## Ga3SeS2 (#2)
rVV10 results
remark: doubtful: it relaxed to a cell whose proportions differ from the given one's by over 8%
me*: 0.13 m_0

## ScPd2Si2 (#139)
GGA-PBEsol results
N(E) within ~0.2 eV of EF: 0.562 states/eV per atom
Hill shear modulus: 44.48 GPa
E_Hill: 121.4 GPa
second-order elastic constant C11: 185.8 GPa
second-order elastic constant C12: 105.5 GPa
second-order elastic constant C13: 139.6 GPa

## Ba2SSe (R-3m)
MS0 results
average volume per atom: 35.0 Å3/atom

## Mg2Cd2HgTe5 (#44)
MACE-MPA-0 (machine-learned potential) results
average volume per atom: 36.0 Å3/atom

## Ta2AuAl (#123)
WC results
N(E) within ~0.2 eV of EF: 0.529 states/eV per atom
mean magnitude of the group velocity on the Fermi surface: 4.133 10⁵ m/s

## PdCo8 (#139), ε_biax = +1% in the (001) plane
PBEsol+DMFT results
maximum dynamically screened moment of a d shell in the paramagnetic state: 1.020 μB
instantaneous d-shell moment (maximum over sites): 1.697 μB
mass enhancement m*/m: 2.749

## LaYNi8Ge2 (Immm)
HSE12 results
N(E) within ~0.4 eV of EF: 0.377 states/eV per atom

## Nb2Mo4RuPt (Pmmm)
HSE results
computed bandgap energy: 0.00 eV

## In2PbGeTe2 (#8), +3% biaxial strain in (001), no Poisson relaxation
vdW-DF3-opt2 results
elastic strain energy: 11.85 meV atom⁻¹
average in-plane normal stress (+ tensile, − compressive): 1.869 GPa

## Be2SiGeP3Sb (#1)
r²SCAN results
me*: 0.29 m_0

## MoB3 (#166)
RPA@r²SCAN results
ΔHf: -0.30 eV/atom

## Cu3Au-type ZnPt3
AM05+SOC results
N(E) within ~0.2 eV of EF: 0.922 states/eV per atom

## In3GaSb4 (#115)
HSE results
average volume per atom: 33.5 Å3/atom

## Ba4SeTe3 (#65)
mBEEF results
average volume per atom: 42.8 Å3/atom

## HfThF8 (#119)
GGA-PBEsol results
lowest optical phonon frequency at Γ (imaginary shown as negative): 65.18 cm-1
average electronic part of the relative permittivity: 2.591
orientationally averaged refractive index in the long-wavelength limit: 1.610
birefringence Δn (ne − no): -0.100

## FrInO2 (#122), uniaxial strain ∥ [100]: +2%, transverse dimensions constant
HSE results
computed bandgap energy: 3.01 eV

## PtCu3 (Pm-3m), +3% uniaxial strain along [110]
MEAM (force field) results
lowest optical phonon frequency at Γ (imaginary shown as negative): 99.14 cm-1

## HfMnPdRh (#216)
r²SCAN results
total magnetic moment per atom: 1.17 Bohr magnetons per atom

## GeH3Cl (#36), under an applied pressure of 1.5 GPa
HSE06+D3 results
a: 6.805 Å
lattice parameter b: 5.323 Å
c: 8.043 Å
calculated density: 2.533 g/cc
nearest-neighbor distance averaged over all atoms: 1.649 Å
shortest H–neighbor distance in the first coordination shell: 1.510 Å

## BiMoN3 (Cmcm), -1% biaxial strain in the (001) plane
HSE results
lowest optical phonon frequency at Γ (imaginary shown as negative): -41.51 cm-1

## Zr2AgIn (#123)
HSE results
compression modulus: 105 GPa

## Ba2TeS (#123)
PET-OMAD-S+D3(BJ) (machine-learned potential) results
ΔE_mix vs. Fm-3m BaTe and Fm-3m BaS: 88.73 meV atom⁻¹

## Lu2S2BrI (#25)
HSE06+D3(BJ) results
lowest optical phonon frequency at Γ (imaginary shown as negative): 43.73 cm-1

## RbCoSe2 (#119)
HSE results
average volume per atom: 25.6 Å3/atom

## ZnSn5 (Cmmm)
LDA results
remark: doubtful: it relaxed to a cell whose proportions differ from the given one's by over 8%
N(E) within ~0.2 eV of EF: 0.483 states/eV per atom

## CaMg2Se3 (#71)
r²SCAN results
ΔHf: -1.72 eV/atom

## Y3Sb2Te (#164)
r²SCAN results
(ρλ)_c: 34.27 10⁻¹⁶ Ω m²

## LaWN3 (#11), at the lattice parameters of YWN3
r²SCAN results
lowest optical phonon frequency at Γ (imaginary shown as negative): 83.19 cm-1
average electronic part of the relative permittivity: 7.062
orientationally averaged refractive index in the long-wavelength limit: 2.658

## Hg5Se2Te3 (#160)
Stillinger-Weber (force field) results
average volume per atom: 31.4 Å3/atom

## Ca3ZnO4 (Cmmm), -0.8% uniaxial strain along [001]
GGA-PBEsol results
remark: without LO-TO splitting
maximum zone-center phonon frequency (no LO-TO splitting): 516 cm-1

## ZnSiN2 (I-42d), -2% biaxial strain in the (110) plane
r²SCAN results
εzz (z normal to the (110) plane): 1.319 %

## RbNaCdSe2 (I-4m2)
GGA-PBEsol results
remark: without LO-TO splitting
maximum zone-center phonon frequency (no LO-TO splitting): 245 cm-1